Mg-for-Hf substitution at the (010)-plane 180° ferroelectric domain wall in o-phase (Pca2_1) HfO2, with the tetragonal pattern kept and the polar layers in register, charge -2, defect at (0, 0, 0) of the non-polar parent's cell, one defect per 53 Å² of wall, wall moving with oxygen staying in its cation tetrahedron by r²SCAN+rVV10 (remark: not checked against measurements) -> DW migration barrier, defect-free, same wall area 0.264 eV